Calculated properties

When a (111)-oriented surface of tetragonal O5 Ti1 W1 in P4/n is calculated with r2SCAN+U+rVV10, the surface formation energy is 0.78 J/m^2.
We ran r²SCAN on a (201)-oriented surface of monoclinic Ba15 K1 Np1 O40 W7 in Cm (remark: may be polar) and found that its surface formation energy is 0.55 J/m^2.
We ran r²SCAN on a (101)-oriented surface of orthorhombic Os1 Pt2 in Immm and found that its surface formation energy is 1.78 J/m^2.
When a (100)-oriented surface of monoclinic Br36 Hf1 Mg6 Pd5 in C2 is calculated with r²SCAN, the surface formation energy is 0.25 J/m^2.
When a (211)-oriented surface of tetragonal BaNi2P4 (without spin polarization) is calculated with r²SCAN, the surface formation energy is 0.65 J/m^2.
When the (111) surface of HfZrO4 in Pc is calculated with r²SCAN (remark: may be polar), the surface formation energy is 1.61 J/m^2.
We ran r²SCAN on a (01-1)-oriented surface of triclinic As16 Ba15 Eu1 Sr8 in P1 and found that its surface formation energy is 0.49 J/m^2.
We ran r2SCAN+U+rVV10 on a (001)-oriented surface of monoclinic Al1 Na1 Ni2 O6 in C2/m (without spin polarization) (remark: may be polar) and found that its surface formation energy is 1.21 J/m^2.
We ran r²SCAN on a (11-28)-oriented surface of hexagonal Ba1 Pt1 Sb1 in P63/mmc and found that its surface formation energy is 0.69 J/m^2.
When a (1-10)-oriented surface of triclinic Ga3 N3 O1 Zn1 in P1 is calculated with r²SCAN, the surface formation energy is 1.43 J/m^2.
We ran r2SCAN+rVV10 on the (0001) surface of KPtGa4Ge2 in R-3m and found that its surface formation energy is 0.57 J/m^2.
When a (151)-oriented surface of orthorhombic Ge1 La1 Pb1 in Cmcm is calculated with r²SCAN, the surface formation energy is 0.61 J/m^2.
We ran r²SCAN on the (110) surface of K3Cr2V2F13 in I4/mmm and found that its surface formation energy is 0.41 J/m^2.
We ran r²SCAN on a (001)-oriented surface of monoclinic Ag1 Ta5 in C2/m and found that its surface formation energy is 0.88 J/m^2.
When the (10-11) surface of KAg3GaTa3O12 in R-3m is calculated with r²SCAN (remark: perhaps lowered by a distortion), the surface formation energy is 0.35 J/m^2.
We ran r²SCAN on the (111) surface of Ti2Os4AlSb in P4/mmm and found that its surface formation energy is 2.76 J/m^2.